formula & space group & functional & remark & energy relative to the R-3m structure [meV/atom] \\
\hline
ordered Si0.5Ge0.5 & P63/mmc, hexagonal & PW91 & doubtful: it includes the strain energy of another functional's geometry & 379.3 \\
Fe1 Ni3 & I4/mmm, tetragonal & MACE-MPA-0 (machine-learned potential) & - & -68.47 \\